Task: estimate the LAK result for ZrTiSi (P31m).
Answer: average DOS within approximately ±0.4 eV of the Fermi level 0.628 states/eV per atom

Q: What does PBEsol give for SrPd3Si (P4/nmm)?
A: The average DOS within approximately ±0.4 eV of the Fermi level is 0.384 states/eV per atom.